Simulation summary

When Mn4PAs3 in Pm is calculated with DFT (PBEsol), the electronic density of states near the Fermi level (within about 0.4 eV) is 0.625 states/eV per atom, the near-EF spin polarization is -42.54 % and the largest atomic spin magnetic moment is 1.653 μB.